{"compound": "aqueous cleavage of the Si-H bond of Si(OSiH3)3-H (a cluster model of silicon's native oxide) by water (helped by NH3)", "system": "plus 3 explicit H2O, etchant conc. 1 M, proceeding associatively", "method": "PBE0-D3(BJ)/SMD//B3LYP-D4", "remark": "this method missed its lab check; the change with temperature is unreliable", "per-bond log10 TST rate (rate in s⁻¹) for 1 M etchant at T = 80 °C": 0.2}
{"compound": "aqueous-phase scission of the gallium–arsenic bond in Ga(OH)₂(H₂O)-AsH₂ (a molecular model for GaAs) by the OH⁻ ion", "system": "6 additional explicit water molecules, 1 M etchant, hydrolysis", "method": "PBE0-D3(BJ)/SMD//B3LYP-D4", "remark": "this method missed its lab check; the change with temperature is unreliable; rough, as its top isn't a saddle; the metal has fewer neighbors than in many solids, so may react far more easily than its film; the metal may hold too few waters; ωB97M-V's barriers on metals are below measured ones", "per-bond log10 TST rate (rate in s⁻¹) for 1 M etchant at T = 80 °C": 2.0}
{"compound": "Si–Si bond scission by OH⁻ in water for the silicon model cluster Si(SiH₃)F₂–SiH₃", "system": "plus 3 explicit H2O, etchant conc. 1 M, proceeding associatively", "method": "LC-ωPBE-D3(BJ)/SMD//B3LYP-D4", "remark": "this method missed its lab check; the change with temperature is unreliable", "per-bond log10 TST rate (rate in s⁻¹) for 1 M etchant at T = 80 °C": 4.0}
{"compound": "the aqueous cleavage of the Ge-O bond of GeCl2(OH)-OGeH3 (a cluster model of GeO2) by HF2⁻", "system": "3 further explicit waters, etchant at 1 mol/L, associative path", "method": "ωB97M-V/C-PCM//B3LYP-D4", "remark": "this method missed its lab check; the change with temperature is unreliable", "per-bond log10 TST rate (rate in s⁻¹) for 1 M etchant at T = 80 °C": 6.9}
{"compound": "scission of the Si-N bond of Si(OH)₃-NHSiH₃ (a Si3N4 model cluster) by H₂F₃⁻ in aqueous solution", "system": "plus 3 explicit H2O, etchant conc. 1 M, proceeding associatively", "method": "PBE0-D3(BJ)/SMD//B3LYP-D4", "remark": "this method missed its lab check; the change with temperature is unreliable; ωB97M-V's Si-N barriers are far below those from measured etch rates", "per-bond log10 TST rate (rate in s⁻¹) for 1 M etchant at T = 80 °C": 2.8}
{"compound": "the aqueous cleavage of the Si-N bond of Si(NH2)-NH at a corner of the cage Si4(NH)6, whose other corners bear H (a cluster model of silicon nitride) by water", "system": "3 further explicit waters, in pure water, associative path", "method": "ωB97M-V/C-PCM//B3LYP-D4", "remark": "this method missed its lab check; the change with temperature is unreliable; ωB97M-V's Si-N barriers are far below those from measured etch rates", "log10 k (Eyring, per bond, k in s⁻¹, 80 °C, pure water)": -1.4, "log10 k (Eyring, per bond, k in s⁻¹, 160 °C, pure water)": -0.3}
{"compound": "aqueous cleavage of the Ti-N bond of Ti(OOH)(OH)2-NHTi(OH)3 (a cluster model of titanium nitride in peroxide) by OH⁻", "system": "3 additional explicit water molecules, 1 M etchant, hydrolysis", "method": "PBE0-D3(BJ)/SMD//B3LYP-D4", "remark": "this method missed its lab check; the change with temperature is unreliable; the metal has fewer neighbors than in many solids, so may react far more easily than its film; the metal may hold too few waters; ωB97M-V's barriers on metals are below measured ones; forms with a further bridge, which can be much lower, were left out", "per-bond log10 TST rate (rate in s⁻¹) for 1 M etchant at T = 80 °C": 11.6}
{"compound": "reaction of OH⁻ with the cyclic Si(OH)₂O(SiH₂O) cluster in water (strained SiO₂ model, breaking the Si–O bond of Si(OH)₂-O)", "system": "plus 3 explicit H2O, etchant conc. 1 M, proceeding associatively", "method": "r2SCAN-D4/SMD//B3LYP-D4", "remark": "this method missed its lab check; the change with temperature is unreliable", "per-bond log10 TST rate (rate in s⁻¹) for 1 M etchant at T = 80 °C": 7.1}
{"compound": "the aqueous cleavage of the Si-Ge bond of SiH(GeH3)2-GeH3 (a cluster model of SiGe) by OH⁻", "system": "3 further explicit waters, etchant at 1 mol/L, associative path", "method": "LC-ωPBE-D3(BJ)/SMD//B3LYP-D4", "remark": "this method missed its lab check; the change with temperature is unreliable; ωB97M-V's barriers for Ge and SiGe are far above those from measured etch rates", "per-bond log10 TST rate (rate in s⁻¹) for 1 M etchant at T = 80 °C": 1.9}
{"compound": "aqueous oxidation of the Si-Si bond of SiH2(SiH3)-SiH3 (a cluster model of silicon) by H2O2 with F⁻", "system": "extra explicit H2O: 3, etchant: 1 M and preassociated, oxidation: multistep", "method": "r2SCAN-D4/SMD//B3LYP-D4", "remark": "this method missed its lab check; the change with temperature is unreliable", "log10 of the per-bond transition state theory rate in s⁻¹ at 80 °C with 1 M preformed etchant complex": 1.5}
{"compound": "H₃PO₄-facilitated water attack on cluster-modeled SiCN (Si(CH₃)₃-NHSiH₃) with Si-N bond rupture in an aqueous medium", "system": "direct mechanism with no adduct intermediate, 3 additional explicit waters, etchant concentration 1 mol/L", "method": "PBE0-D3(BJ)/SMD//B3LYP-D4", "remark": "this method missed its lab check; the change with temperature is unreliable; ωB97M-V's Si-N barriers are far below those from measured etch rates", "per-bond log10 TST rate (rate in s⁻¹) for 1 M etchant at T = 80 °C": 3.8, "per-bond log10 TST rate (rate in s⁻¹) for 1 M etchant at T = 160 °C": 3.7}
{"compound": "aqueous-phase scission of the silicon–nitrogen bond in Si(OH)₃-NHCH₃ (a molecular model for SiCN) by the OH⁻ ion", "system": "plus 3 explicit H2O, etchant conc. 1 M, proceeding associatively", "method": "DLPNO-CCSD(T)/CBS//B3LYP-D4 plus ωB97M-V/SMD solvation", "remark": "this method missed its lab check; the change with temperature is unreliable; ωB97M-V's Si-N barriers are far below those from measured etch rates", "per-bond log10 TST rate (rate in s⁻¹) for 1 M etchant at T = 80 °C": 4.5}
{"compound": "NH₃-facilitated water attack on cluster-modeled SiO₂ (Si(OH)F₂-OSiH₃) with Si-O bond rupture in an aqueous medium", "system": "plus 3 explicit H2O, etchant conc. 1 M, proceeding associatively", "method": "PBE0-D3(BJ)/SMD//B3LYP-D4", "remark": "this method missed its lab check; the change with temperature is unreliable", "per-bond log10 TST rate (rate in s⁻¹) for 1 M etchant at T = 80 °C": 4.5}
{"compound": "the aqueous cleavage of the Si-O bond of SiH3-OSiH3 (a cluster model of hydrogen silsesquioxane) by acid hydrolysis with H3O⁺", "system": "3 further explicit waters, etchant at 1 mol/L, associative path", "method": "DLPNO-CCSD(T)/CBS//B3LYP-D4 plus ωB97M-V/SMD solvation", "remark": "this method missed its lab check; the change with temperature is unreliable; probably too high, as the hydronium must stay beside the bond", "per-bond log10 TST rate (rate in s⁻¹) for 1 M etchant at T = 80 °C": -0.2, "per-bond log10 TST rate (rate in s⁻¹) for 1 M etchant at T = 160 °C": 0.6}
{"compound": "aqueous-phase Si–N bond cleavage by H2O in the silicon nitride model cluster Si(NH₂)F₂-N(SiH₃)₂", "system": "associative pathway in pure water, 3 extra explicit H2O", "method": "PBE0-D3(BJ)/SMD//B3LYP-D4", "remark": "this method missed its lab check; the change with temperature is unreliable; probably overstates the barrier, as another protonated group would leave first; ωB97M-V's Si-N barriers are far below those from measured etch rates", "log10 k (Eyring, per bond, k in s⁻¹, 80 °C, pure water)": 5.5, "log10 k (Eyring, per bond, k in s⁻¹, 160 °C, pure water)": 5.9}
{"compound": "the aqueous cleavage of the Si-Ge bond of SiH2(GeH3)-GeH3 (a cluster model of SiGe) by HO2⁻ (keeping its O-O bond)", "system": "3 further explicit waters, etchant at 1 mol/L, associative path", "method": "PBE0-D3(BJ)/SMD//B3LYP-D4", "remark": "this method missed its lab check; the change with temperature is unreliable; ωB97M-V's barriers for Ge and SiGe are far above those from measured etch rates", "per-bond log10 TST rate (rate in s⁻¹) for 1 M etchant at T = 80 °C": 4.5}
{"compound": "aqueous-phase scission of the silicon–tin bond in SiH₂(OH)-SnH₃ (a molecular model for SiGeSn) by the OH⁻ ion", "system": "plus 3 explicit H2O, etchant conc. 1 M, proceeding associatively", "method": "r2SCAN-D4/SMD//B3LYP-D4", "remark": "this method missed its lab check; the change with temperature is unreliable", "per-bond log10 TST rate (rate in s⁻¹) for 1 M etchant at T = 80 °C": 4.3}
{"compound": "the aqueous oxidation of the Si-Si bond of Si(OH)3-SiH3 (a cluster model of silicon) by HO2⁻", "system": "2 further explicit waters, etchant at 1 mol/L, multistep oxidation", "method": "LC-ωPBE-D3(BJ)/SMD//B3LYP-D4", "remark": "this method missed its lab check; the change with temperature is unreliable", "per-bond log10 TST rate (rate in s⁻¹) for 1 M etchant at T = 80 °C": 4.0}
{"compound": "aqueous-phase Ge–H bond cleavage by H2O in a GeH(GeH₃)₂–H cluster representing germanium", "system": "model with 2 extra explicit waters, reacting directly in pure water without forming an adduct", "method": "r2SCAN-D4/SMD//B3LYP-D4", "remark": "this method missed its lab check; the change with temperature is unreliable; ωB97M-V's barriers for Ge and SiGe are far above those from measured etch rates", "log10 k (Eyring, per bond, k in s⁻¹, 80 °C, pure water)": -18.6, "log10 k (Eyring, per bond, k in s⁻¹, 160 °C, pure water)": -14.3}
{"compound": "aqueous Ge–Si oxidation reaction between H₂O₂ and the GeH₃–SiH₃ molecular cluster model of SiGe", "system": "microsolvated by 3 additional H2O, c(etchant) = 1 mol/L, oxidation in multiple steps", "method": "r2SCAN-D4/SMD//B3LYP-D4", "remark": "this method missed its lab check; the change with temperature is unreliable; ωB97M-V's barriers for Ge and SiGe are far above those from measured etch rates", "per-bond log10 TST rate (rate in s⁻¹) for 1 M etchant at T = 80 °C": -1.9}
{"compound": "hydrolysis of the Si–O bond in the SiO₂ cluster model Si(OSiH₃)₂Cl-OSiH₃ by H2O in aqueous solution", "system": "associative pathway in pure water, 3 extra explicit H2O", "method": "LC-ωPBE-D3(BJ)/SMD//B3LYP-D4", "remark": "this method missed its lab check; the change with temperature is unreliable", "log10 k (Eyring, per bond, k in s⁻¹, 80 °C, pure water)": 1.7, "log10 k (Eyring, per bond, k in s⁻¹, 160 °C, pure water)": 1.9}
{"compound": "aqueous-phase scission of the germanium–silicon bond in Ge(SiH₃)₂F-SiH₃ (a molecular model for SiGe) by the OH⁻ ion", "system": "plus 3 explicit H2O, etchant conc. 1 M, proceeding associatively", "method": "r2SCAN-D4/SMD//B3LYP-D4", "remark": "this method missed its lab check; the change with temperature is unreliable; ωB97M-V's barriers for Ge and SiGe are far above those from measured etch rates", "per-bond log10 TST rate (rate in s⁻¹) for 1 M etchant at T = 80 °C": -5.1}
{"compound": "wet-etch step in which NH₃ in water breaks the Al-N bond of the AlN cluster model Al(OH)₂(H₂O)-NHAl(OH)₂(H₂O)", "system": "1 M etchant, 3 more waters treated explicitly, bond from the metal to the incoming group forms first", "method": "LC-ωPBE-D3(BJ)/SMD//B3LYP-D4", "remark": "this method missed its lab check; the change with temperature is unreliable; the metal has fewer neighbors than in many solids, so may react far more easily than its film; the metal may hold too few waters; ωB97M-V's barriers on metals are below measured ones; forms with a further bridge, which can be much lower, were left out", "per-bond log10 TST rate (rate in s⁻¹) for 1 M etchant at T = 80 °C": 2.4}
{"compound": "the aqueous cleavage of the Si-O bond of Si(OSiH3)2(OH)-OH (a cluster model of SiO2) by H3PO4", "system": "3 further explicit waters, etchant at 1 mol/L, associative path", "method": "LC-ωPBE-D3(BJ)/SMD//B3LYP-D4", "remark": "this method missed its lab check; the change with temperature is unreliable", "per-bond log10 TST rate (rate in s⁻¹) for 1 M etchant at T = 80 °C": 2.0, "per-bond log10 TST rate (rate in s⁻¹) for 1 M etchant at T = 160 °C": 2.0}
{"compound": "aqueous-phase scission of the hafnium–oxygen bond in Hf(OH)₃-OHf(OH)₃ (a molecular model for HfO₂) by the HF₂⁻ ion", "system": "1 further explicit water, etchant at 1 mol/L, a path on which the metal first binds the new group", "method": "ωB97M-V/C-PCM//B3LYP-D4", "remark": "this method missed its lab check; the change with temperature is unreliable; the metal has fewer neighbors than in many solids, so may react far more easily than its film; the metal may hold too few waters; with so few waters the separated reactants lie too high, so the etchant seems too reactive; ωB97M-V's barriers on metals are below measured ones; forms with a further bridge, which can be much lower, were left out", "per-bond log10 TST rate (rate in s⁻¹) for 1 M etchant at T = 80 °C": 1.6}
{"compound": "rupture of the silicon–silicon bond in a Si(OH)₃-SiH₃ cluster representing silicon by HO₂⁻ in aqueous medium without loss of the oxygen–oxygen bond", "system": "plus 3 explicit H2O, etchant conc. 1 M, proceeding associatively", "method": "PBE0-D3(BJ)/SMD//B3LYP-D4", "remark": "this method missed its lab check; the change with temperature is unreliable", "per-bond log10 TST rate (rate in s⁻¹) for 1 M etchant at T = 80 °C": 4.8}
{"compound": "aqueous cleavage of the Si-O bond of Si(CH2SiH3)(OH)2-OSiH3 (a cluster model of a low-k film or a silane's monolayer) by water", "system": "associative pathway in pure water, 3 extra explicit H2O", "method": "PBE0-D3(BJ)/SMD//B3LYP-D4", "remark": "this method missed its lab check; the change with temperature is unreliable", "log10 k (Eyring, per bond, k in s⁻¹, 80 °C, pure water)": -3.0, "log10 k (Eyring, per bond, k in s⁻¹, 160 °C, pure water)": -1.9}
{"compound": "etch reaction of Si(SiH₃)₂(OH)-SiH₃ with HF + HCl (silicon cluster model, Si-Si bond breaking, aqueous)", "system": "associative mechanism, 3 additional explicit waters, preformed etchant complex at 1 mol/L", "method": "ωB97M-V/C-PCM//B3LYP-D4", "remark": "this method missed its lab check; the change with temperature is unreliable", "log10 of the per-bond transition state theory rate in s⁻¹ at 80 °C with 1 M preformed etchant complex": -7.8}
{"compound": "breaking of the Si–Cl bond in SiCl₂(OH)-Cl by aqueous HF₂⁻", "system": "plus 3 explicit H2O, etchant conc. 1 M, proceeding associatively", "method": "PBE0-D3(BJ)/SMD//B3LYP-D4", "remark": "this method missed its lab check; the change with temperature is unreliable", "per-bond log10 TST rate (rate in s⁻¹) for 1 M etchant at T = 80 °C": 5.9}
{"compound": "splitting of the B(OH)₂-OSi(OH)₃ cluster (borosilicate glass model) at its B-O linkage by H₃PO₄ with H₃O⁺ participation in aqueous medium", "system": "associative mechanism, 3 additional explicit waters, preformed etchant complex at 1 mol/L", "method": "r2SCAN-D4/SMD//B3LYP-D4", "remark": "this method missed its lab check; the change with temperature is unreliable", "log10 of the per-bond transition state theory rate in s⁻¹ at 80 °C with 1 M preformed etchant complex": 4.1, "log10 of the per-bond transition state theory rate in s⁻¹ at 160 °C with 1 M preformed etchant complex": 3.8}
{"compound": "the aqueous cleavage of the Sn-O bond of Sn(OH)3-OSn(OH)3 (a cluster model of SnO2) by water", "system": "2 further explicit waters, in pure water, hydrolysis", "method": "LC-ωPBE-D3(BJ)/SMD//B3LYP-D4", "remark": "this method missed its lab check; the change with temperature is unreliable; rough, as its top isn't a saddle; the metal has fewer neighbors than in many solids, so may react far more easily than its film; the metal may hold too few waters; ωB97M-V's barriers on metals are below measured ones; forms with a further bridge, which can be much lower, were left out", "log10 k (Eyring, per bond, k in s⁻¹, 80 °C, pure water)": 6.7, "log10 k (Eyring, per bond, k in s⁻¹, 160 °C, pure water)": 7.8}
{"compound": "the aqueous cleavage of the Al-N bond of [Al(OH)3-NH2]⁻ (a cluster model of AlN in an alkali) by H2O2 (keeping its O-O bond)", "system": "3 further explicit waters, etchant at 1 mol/L, a path on which the metal first binds the new group", "method": "ωB97M-V/C-PCM//B3LYP-D4", "remark": "this method missed its lab check; the change with temperature is unreliable; the metal has fewer neighbors than in many solids, so may react far more easily than its film; the metal may hold too few waters; ωB97M-V's barriers on metals are below measured ones", "per-bond log10 TST rate (rate in s⁻¹) for 1 M etchant at T = 80 °C": 6.5}